We ran PBE+D3(BJ) on the diamond-cubic germanium (111) surface (16.4 Å layer with hydrogen surface passivation) (remark: doubtful: it includes the strain energy of another functional's geometry) and found that its surface formation energy with respect to the bulk and H2 molecules is 0.438 J/m^2.